Calculated properties

| crystal | system | method | remark | Bader partial charge on the reacting Ru atom in the transition-state structure [e] | Bader partial charge on the reacting C atom in the transition-state structure [e] | Bader partial charge on the reacting H atom in the transition-state structure [e] |
|---|---|---|---|---|---|---|
| clean ruthenium (0001) surface | reaction Hf(NMe2)4 → C8H23HfN4* + H* (by C-H scission; Hf(NMe2)4 = tetrakis(dimethylamido)hafnium) at a full inhibitor layer of HCOOH (bound by HCOOH → CHO2* + ½ H2; 7.6 per nm²), in-plane cell area 1.57 nm² | r2SCAN+rVV10 | the inhibitors move aside, over an unknown barrier | 0.07 | 0.59 | -0.11 |